Relaxed structures from a DFT study of HBr adsorbed on Sc/Si-terminated ScSi(010) (axes c < a < b)

They can include metastable forms and reference structures, such as a clean host or a free molecule. Learned potentials proposed many of the starting structures, and made any amorphous part.

A slab (BrHSc32Si32), relaxed in rev-vdW-DF2 with the first 32 atoms held:
66
Lattice="10.8048 0 0 -0.896 10.7675 0 0 0 25" pbc="T T F"
Sc 0.619 0.673 6
Sc 6.022 0.673 6
Sc 3.096 3.365 6
Sc 8.499 3.365 6
Sc 0.171 6.057 6
Sc 5.574 6.057 6
Sc 2.648 8.749 6
Sc 8.051 8.749 6
Si 3.321 0.673 6.562
Si 8.723 0.673 6.562
Si 0.395 3.365 6.562
Si 5.798 3.365 6.562
Si 2.873 6.057 6.562
Si 8.275 6.057 6.562
Si -0.053 8.749 6.562
Si 5.35 8.749 6.562
Si 4.559 2.019 8.182
Si 9.961 2.019 8.182
Si 1.634 4.711 8.182
Si 7.036 4.711 8.182
Si 4.111 7.403 8.182
Si 9.514 7.403 8.182
Si 1.186 10.095 8.182
Si 6.588 10.095 8.182
Sc 1.858 2.019 8.744
Sc 7.26 2.019 8.744
Sc 4.335 4.711 8.744
Sc 9.738 4.711 8.744
Sc 1.41 7.403 8.744
Sc 6.812 7.403 8.744
Sc 3.887 10.095 8.744
Sc 9.289 10.095 8.744
Sc 4.559 2.017 10.94
Sc 9.961 2.02 10.941
Sc 1.632 4.711 10.938
Sc 7.033 4.707 10.938
Sc 4.111 7.403 10.939
Sc 9.513 7.404 10.945
Sc 1.187 10.097 10.94
Sc 6.587 10.095 10.941
Si 1.857 2.02 11.496
Si 7.26 2.018 11.498
Si 4.335 4.712 11.495
Si 9.735 4.711 11.5
Si 1.409 7.402 11.495
Si 6.811 7.399 11.501
Si 3.887 10.093 11.496
Si 9.292 10.099 11.489
Si 0.176 6.052 13.147
Si 8.047 8.759 13.139
Si 0.618 0.671 13.159
Si 6.02 0.673 13.159
Si 3.096 3.365 13.157
Si 8.498 3.366 13.161
Si 5.568 6.054 13.154
Si 2.645 8.748 13.159
Sc 3.319 0.673 13.575
Sc 8.722 0.673 13.576
Sc 0.398 3.364 13.573
Sc 5.796 3.364 13.573
Sc 2.87 6.056 13.573
Sc 8.271 6.058 13.605
Sc -0.055 8.747 13.578
Sc 5.347 8.747 13.576
Br 8.381 7.219 16.232
H 8.763 6.227 17.266

A slab (BrHSc32Si32), relaxed in rev-vdW-DF2 with the first 32 atoms held:
66
Lattice="10.8048 0 0 -0.896 10.7675 0 0 0 25" pbc="T T F"
Sc 0.619 0.673 6
Sc 6.022 0.673 6
Sc 3.096 3.365 6
Sc 8.499 3.365 6
Sc 0.171 6.057 6
Sc 5.574 6.057 6
Sc 2.648 8.749 6
Sc 8.051 8.749 6
Si 3.321 0.673 6.562
Si 8.723 0.673 6.562
Si 0.395 3.365 6.562
Si 5.798 3.365 6.562
Si 2.873 6.057 6.562
Si 8.275 6.057 6.562
Si -0.053 8.749 6.562
Si 5.35 8.749 6.562
Si 4.559 2.019 8.182
Si 9.961 2.019 8.182
Si 1.634 4.711 8.182
Si 7.036 4.711 8.182
Si 4.111 7.403 8.182
Si 9.514 7.403 8.182
Si 1.186 10.095 8.182
Si 6.588 10.095 8.182
Sc 1.858 2.019 8.744
Sc 7.26 2.019 8.744
Sc 4.335 4.711 8.744
Sc 9.738 4.711 8.744
Sc 1.41 7.403 8.744
Sc 6.812 7.403 8.744
Sc 3.887 10.095 8.744
Sc 9.289 10.095 8.744
Sc 4.555 2.023 10.937
Sc 9.963 2.019 10.942
Sc 1.635 4.71 10.94
Sc 7.037 4.712 10.942
Sc 4.111 7.401 10.942
Sc 9.516 7.401 10.936
Sc 1.185 10.094 10.942
Sc 6.588 10.095 10.947
Si 1.855 2.017 11.499
Si 7.266 2.025 11.49
Si 4.337 4.714 11.499
Si 9.738 4.707 11.498
Si 1.413 7.403 11.498
Si 6.814 7.402 11.495
Si 3.881 10.089 11.49
Si 9.291 10.093 11.495
Si 6 0.693 13.102
Si 8.069 8.732 13.127
Si 0.611 0.67 13.165
Si 3.093 3.368 13.16
Si 8.498 3.358 13.165
Si 0.175 6.053 13.157
Si 5.576 6.066 13.165
Si 2.655 8.75 13.165
Sc 3.315 0.674 13.576
Sc 8.704 0.655 13.604
Sc 0.393 3.361 13.579
Sc 5.796 3.37 13.576
Sc 2.876 6.059 13.579
Sc 8.28 6.056 13.575
Sc -0.052 8.743 13.575
Sc 5.366 8.769 13.605
Br 6.199 10.447 16.008
H 7.013 9.694 17.016

A slab (BrHSc32Si32), relaxed in rev-vdW-DF2 with the first 32 atoms held:
66
Lattice="10.8048 0 0 -0.896 10.7675 0 0 0 25" pbc="T T F"
Sc 0.619 0.673 6
Sc 6.022 0.673 6
Sc 3.096 3.365 6
Sc 8.499 3.365 6
Sc 0.171 6.057 6
Sc 5.574 6.057 6
Sc 2.648 8.749 6
Sc 8.051 8.749 6
Si 3.321 0.673 6.562
Si 8.723 0.673 6.562
Si 0.395 3.365 6.562
Si 5.798 3.365 6.562
Si 2.873 6.057 6.562
Si 8.275 6.057 6.562
Si -0.053 8.749 6.562
Si 5.35 8.749 6.562
Si 4.559 2.019 8.182
Si 9.961 2.019 8.182
Si 1.634 4.711 8.182
Si 7.036 4.711 8.182
Si 4.111 7.403 8.182
Si 9.514 7.403 8.182
Si 1.186 10.095 8.182
Si 6.588 10.095 8.182
Sc 1.858 2.019 8.744
Sc 7.26 2.019 8.744
Sc 4.335 4.711 8.744
Sc 9.738 4.711 8.744
Sc 1.41 7.403 8.744
Sc 6.812 7.403 8.744
Sc 3.887 10.095 8.744
Sc 9.289 10.095 8.744
Sc 4.566 2.039 10.922
Sc 1.619 4.702 10.941
Sc 7.005 4.71 10.938
Sc 4.104 7.407 10.949
Sc 9.491 7.396 10.92
Sc 1.2 10.102 10.935
Sc 6.618 10.094 10.937
Sc 9.972 1.998 10.953
Si 1.861 2.017 11.518
Si 7.272 2.02 11.492
Si 4.312 4.731 11.511
Si 9.711 4.688 11.456
Si 1.403 7.403 11.512
Si 6.796 7.4 11.521
Si 3.902 10.101 11.471
Si 9.318 10.082 11.528
Si 0.064 6.032 13.026
Si 6.038 0.672 13.141
Si 3.125 3.362 13.097
Si 2.705 8.795 13.122
Si 0.638 0.666 13.195
Si 8.515 3.365 13.157
Si 5.499 6.056 13.201
Si 8.069 8.746 13.184
Sc 3.35 0.684 13.575
Sc 8.731 0.678 13.59
Sc 5.804 3.353 13.576
Sc 8.235 6.046 13.574
Sc 5.352 8.757 13.585
Sc 0.451 3.431 13.728
Sc 0.021 8.675 13.656
Sc 2.651 6.067 13.821
H 1.356 7.479 14.638
Br 1.493 4.556 15.953

A slab (BrHSc32Si32), relaxed in rev-vdW-DF2 with the first 32 atoms held:
66
Lattice="10.8048 0 0 -0.896 10.7675 0 0 0 25" pbc="T T F"
Sc 0.619 0.673 6
Sc 6.022 0.673 6
Sc 3.096 3.365 6
Sc 8.499 3.365 6
Sc 0.171 6.057 6
Sc 5.574 6.057 6
Sc 2.648 8.749 6
Sc 8.051 8.749 6
Si 3.321 0.673 6.562
Si 8.723 0.673 6.562
Si 0.395 3.365 6.562
Si 5.798 3.365 6.562
Si 2.873 6.057 6.562
Si 8.275 6.057 6.562
Si -0.053 8.749 6.562
Si 5.35 8.749 6.562
Si 4.559 2.019 8.182
Si 9.961 2.019 8.182
Si 1.634 4.711 8.182
Si 7.036 4.711 8.182
Si 4.111 7.403 8.182
Si 9.514 7.403 8.182
Si 1.186 10.095 8.182
Si 6.588 10.095 8.182
Sc 1.858 2.019 8.744
Sc 7.26 2.019 8.744
Sc 4.335 4.711 8.744
Sc 9.738 4.711 8.744
Sc 1.41 7.403 8.744
Sc 6.812 7.403 8.744
Sc 3.887 10.095 8.744
Sc 9.289 10.095 8.744
Sc 4.56 2.018 10.94
Sc 9.962 2.02 10.941
Sc 1.636 4.709 10.936
Sc 7.036 4.709 10.942
Sc 4.109 7.402 10.941
Sc 9.513 7.403 10.947
Sc 1.187 10.095 10.942
Sc 6.584 10.098 10.937
Si 1.858 2.016 11.498
Si 7.261 2.022 11.498
Si 4.338 4.711 11.498
Si 9.738 4.71 11.495
Si 1.411 7.402 11.495
Si 6.806 7.397 11.49
Si 3.885 10.093 11.498
Si 9.295 10.101 11.49
Si 0.189 6.04 13.126
Si 8.03 8.768 13.103
Si 0.618 0.667 13.165
Si 6.019 0.676 13.159
Si 3.1 3.362 13.157
Si 8.501 3.374 13.164
Si 5.58 6.058 13.165
Si 2.64 8.746 13.165
Sc 3.318 0.67 13.579
Sc 8.721 0.678 13.575
Sc 0.401 3.365 13.575
Sc 5.801 3.367 13.579
Sc 2.873 6.051 13.575
Sc 8.29 6.076 13.603
Sc -0.071 8.731 13.603
Sc 5.344 8.75 13.575
Br 9.133 7.755 16.006
H 9.953 7.004 17.014
